Within HISS, a C-for-Si substitution in beta-Si3N4 (spin-polarized, total moment 0 μB at charge state -2 and 1 μB at charge state -3) (remark: one charge is never the lowest (negative U); from an extrapolated curve; such values missed their lab check) is found to have a reorganisation energy λ for q = -3, starting at the q = -2 equilibrium geometry of 3.48 eV.
An interstitial Ta atom in GaN (net spin moment: 1 μB for charge +4, 0 μB for charge +3, metastable defect configuration for charge +4) was studied in DD-r2SCAN (remark: the same atoms are lower as another defect; an unsure charge correction; such values missed their lab check), where its reorganisation energy λ for q = +4, starting at the q = +3 equilibrium geometry equals 0.73 eV, its mean number of phonons emitted (Huang–Rhys factor) on relaxing in charge state +4 from the charge +3 geometry equals 23, its effective phonon energy at charge +4, +4/+3 configuration coordinate equals 27 meV, its reorganisation energy λ for q = +3, starting at the q = +4 equilibrium geometry equals 0.79 eV, its mean number of phonons emitted (Huang–Rhys factor) on relaxing in charge state +3 from the charge +4 geometry equals 25 and its effective phonon energy at charge +3, +4/+3 configuration coordinate equals 28 meV.